| formula | symmetry | case | functional | remark | result |
|---|---|---|---|---|---|
| Na2ZnV2O7 | P-421m | electrons in the conduction band | HSE06 + spin-orbit coupling | The electrons are so heavy that they may hop rather than move in bands, which the calculation assumes | peak τ-scaled power factor σS²/τ at 300 K 7.6 ×10¹⁰ W/(m K² s); peak τ-scaled power factor σS²/τ at 600 K 6.4 ×10¹⁰ W/(m K² s); peak τ-scaled power factor σS²/τ at 900 K 5.7 ×10¹⁰ W/(m K² s) |
| Ta4AlC2 | Cmcm | Ta 4f core level, reference: tantalum, in space group 229 | r²SCAN | - | XPS binding energy referenced to EF 22.82 eV; core-level binding energy shift 1.22 eV; initial-state CLS 1.08 eV; final-state contribution to the core-level shift 0.14 eV |
| AlAsTe | Pca21 | at a temperature of 600 K | r²SCAN | - | κL 2.6 W/(m K); κ_lat without phonon-isotope scattering 2.6 W/(m K); phonon thermal conductivity κph in grains of size 100 nm 2.1 W/(m K); phonon thermal diffusivity Dph 1.5 mm²/s; CV/V 1.76 MJ/(m³ K); heat-capacity-weighted anharmonic phonon linewidth as a percentage of frequency 3.2 |
| BaMg2O3 | Immm | - | r²SCAN | - | vibrational Helmholtz free energy at 50 K 60 meV atom⁻¹; vibrational Helmholtz free energy at 100 K 58 meV atom⁻¹; vibrational Helmholtz free energy at 200 K 49 meV atom⁻¹; vibrational Helmholtz free energy at 298 K 32 meV atom⁻¹; vibrational Helmholtz free energy at 600 K -58 meV atom⁻¹; vibrational Helmholtz free energy at 1000 K -233 meV atom⁻¹ |
| NaZnP | P4/nmm | at 300 K | r²SCAN | - | 50% quantile of the κL-weighted phonon frequency distribution 62 cm-1; 90% quantile of the κL-weighted phonon frequency distribution 147 cm-1 |
| Ag2MnSnS4 | I-42m | - | r²SCAN | - | vibrational Helmholtz free energy at 50 K 31 meV atom⁻¹; vibrational Helmholtz free energy at 100 K 25 meV atom⁻¹; vibrational Helmholtz free energy at 200 K 2 meV atom⁻¹; vibrational Helmholtz free energy at 298 K -32 meV atom⁻¹; vibrational Helmholtz free energy at 600 K -177 meV atom⁻¹; vibrational Helmholtz free energy at 1000 K -429 meV atom⁻¹ |
| K3Zn2F7 | I4/mmm | - | r²SCAN | - | closest Zn–F contact distance 2.01 angstrom; closest K–F contact distance 2.61 angstrom |
| CoPd | Cmcm | - | GGA-PBEsol | - | electron-phonon resistivity at 300 K 3.6 micro-ohm cm |